First-principles data

DFT-r2SCAN predicts that V3Mn3Ga2 (Pn-3m, #224) has a V/N of 13.7 Å3/atom.

r2SCAN+U predicts that ZrTi2O6 (Pnma, #62) has a total magnetic moment per atom of 0.00 μ_B/atom.

r2SCAN+rVV10 gives MnTi2Te4 (P-3m1, #164) a density of 6.18 g/cm^3, an atomisation energy per atom of 4.04 eV atom⁻¹ and a N(EF) of 0.329 per eV per atom.

DFT-r2SCAN gives Y3B (Cmcm, #63) (remark: the magnetic order is undecided) a total magnetic moment per atom of 0.06 μ_B/atom.

DFT-r2SCAN predicts that MgTaO3 (P-1) (no spin) has a V/N of 11.1 Å3/atom.

r2SCAN+rVV10 predicts that Ti2(CN2)N2 (C2/m, #12) has a total magnetic moment per atom of 0.00 μ_B/atom.

DFT-PBEsol gives the MnFe2B (101) surface (Pnma, #62) a surface energy γ of 3.28 J m⁻².

r2SCAN+rVV10 predicts that Y4TiSb5 (P-3m1, #164) has a density of 5.96 g/cm^3, an energy relative to competing phases of 47 meV atom⁻¹, an atomisation energy per atom of 4.82 eV atom⁻¹ and a N(EF) of 0.16 per eV per atom.

r2SCAN+U gives LuCu3O4 (Pm-3n, #223) a formation enthalpy of -1.62 eV atom⁻¹.

r2SCAN+rVV10 predicts that BaY2Bi2O (P4/mmm) has a V/N of 29.2 Å3/atom.

DFT-r2SCAN gives Co7Si (Fm-3m, #225) a density of 8.46 g/cm^3, an energy relative to competing phases of 53 meV atom⁻¹, an atomisation energy per atom of 4.79 eV atom⁻¹ and a N(EF) of 0.54 per eV per atom.

r2SCAN+rVV10 predicts that Ga3Te2 (P-3m1, #164) has a density of 5.45 g/cm^3, an energy relative to competing phases of 67 meV atom⁻¹, an atomisation energy per atom of 3.09 eV atom⁻¹ and a N(EF) of 0.12 per eV per atom.

DFT-r2SCAN gives YScF6 (R-3m, #166) a formation enthalpy of -4.10 eV atom⁻¹.

DFT-r2SCAN gives LuTh3Cr8Al6C6 (Cm, #8) a largest atomic magnetic moment of 1.85 Bohr magnetons, a magnetization of 0.00 T, an unsigned degree of spin polarisation at EF of 11 % and an energy gain of the FM state over the most stable alternative spin configuration of -129 meV per magnetic atom.

r2SCAN+rVV10 predicts that YbGeN2 (I-42d) has a total magnetic moment per atom of 0.00 μ_B/atom.

r2SCAN+rVV10 gives the SrMg2Se4 (011) surface (Immm, #71) a surface energy γ of 0.56 J m⁻².